CHGNet 0.3.0 (machine-learned potential) predicts that LuScSi [I4/mmm] (-2% biaxial strain in the (001) plane) has an energy relative to the unstrained cell of 5.684 meV/atom and a mean in-plane stress, positive in tension of -2.219 GPa.
PET-MAD-S 1.6 (machine-learned potential) predicts that ordered Hf0.25Ti0.75Si [Pmmm] (-3% [100] uniaxial strain) has an energy relative to the unstrained cell of 7.826 meV/atom and a uniaxial stress, positive in tension of -5.698 GPa.
SevenNet-l3i5 (machine-learned potential) gives Ag1 Al4 Co1 Ru3 [Fmm2] (biaxially strained by +1.2% in the (001) plane) an energy relative to the unstrained cell of 2.083 meV/atom and a mean in-plane stress, positive in tension of 1.977 GPa.
SOGGA gives As1 Ga4 N1 P2 [Cm] (-3% [001] uniaxial strain) an energy relative to the unstrained cell of 7.100 meV/atom and a uniaxial stress, positive in tension of -4.099 GPa.